bare m-HfO2(001) surface, ordered monolayer of the thiol C12H10S (R-SH → RS* + H*, R = biphenyl-4-yl, H* on a surface anion), coverage 3.79 molecules nm⁻², 2 per surface cell / optB88-vdW on rev-vdW-DF2 geometries (remark: not checked against measurements) / per-molecule reaction energy ΔEr (from the uncoated surface and gaseous reactant, ΔEr < 0 favorable): -2.32 eV
V2GeC (P63/mmc), r2SCAN structure / PBEsol + Boltzmann transport with a constant mean free path (remark: not checked against measurements) / transverse Lorentz-force magnetoresistance Δρ/ρ (mean over three axes, B × MFP = 100 T nm): 0.67 % / transverse Lorentz-force magnetoresistance Δρ/ρ (mean over three axes, B × MFP = 1000 T nm): 31 % / orbital Δρ∥/ρ0 averaged over three axes at Bℓ = 100 T·nm: 0.18 % / orbital Δρ∥/ρ0 averaged over three axes at Bℓ = 1000 T·nm: 5.4 %
Ag at the Σ5 (210)[001] symmetric tilt grain boundary of Cu (fcc), on Cu sites, solute coverage 1.17 atoms/nm² / PBEsol + Landauer transport (remark: the same calculation in r2SCAN missed its lab check on pure metals' clean boundaries) / solute-induced increase in specific grain boundary resistance: 0.013 fΩ m² / specific resistance (resistance × area): 0.153 fΩ m² / mean electron reflection probability: 15.1 % / Landauer conductance per unit area: 0.9844 ×10¹⁵ S/m²
amorphous In-Ga-Zn oxide (In:Ga:Zn = 3:1:2), O atom (bonded to 4 In at 2.09 to 2.19 Å), defect-free, quenched sample 4 / LAK on r²SCAN geometries (remark: such values missed their lab check; a learned potential made the glass) / ¹⁷O quadrupole coupling constant (C_Q): 2.18 MHz
c-indium(III) oxide, carbon atom occupying an oxygen lattice site, charge +2, C1 symmetry, local vibrational mode: the 3rd highest of 3 / HSE06 at r²SCAN's lattice (remark: its lab check passed, but had no case like this) / harmonic wavenumber ν̃: 859 cm⁻¹
isolated Mo adatom on W(110) whose top layer contains Pd at a fraction of 1/4 / r²SCAN+rVV10 (remark: this method missed its lab check on metal adatoms; the added element's arrangement is assumed) / E_ads (vs. isolated atom, negative = bound): -5.107 eV
HBr on Mo(111) / detailed balance with unit sticking on optB88-vdW//rev-vdW-DF2 (remark: the same calculation in rev-vdW-DF2 missed its lab check on binding energies) / log10 k_des (s⁻¹) at 200 °C: 9.8 / log10 k_des (s⁻¹) at 300 °C: 10.6 / log10 k_des (s⁻¹) at 400 °C: 11.1
substitutional Mg on the Ta site in amorphous Ru37Ta37N26, mean of the per-site values / RPBE on r²SCAN geometries (remark: not checked against measurements; a learned potential made the glass; only 2 sites gave a value; sites were chosen for an easy hop of the host's atom) / binding energy to a neighboring Ta vacancy (positive = attractive): -0.10 eV / Em into a neighbouring V_Ta: 0.42 eV / activation energy offset from tantalum self-diffusion by vacancy hopping (migration energy difference minus vacancy binding energy): -0.98 eV